Computed values

At the r2SCAN+rVV10 level, Sn3TeS8 in R-3m shows a hole mass (in the ab plane) of 0.64 m_e and a hole mass (along c) of 2.9 m_e.
According to r2SCAN+U, tetragonal Gd2Ni2O5 in P4/mmm, No. 123 has a hole mass (in the ab plane) of 0.67 m_e.
At the r2SCAN+rVV10 level, Ag5PSe4Br2 in Amm2 shows a hole mass (along b) of 0.66 m_e, a hole mass (along c) of 1.6 m_e and a hole mass (along a) of 3.2 m_e.
According to r2SCAN+U+rVV10, K2PbMnI6 in R-3 has a hole mass (in the ab plane) of 3.5 m_e and a hole mass (along c) of 2.9 m_e.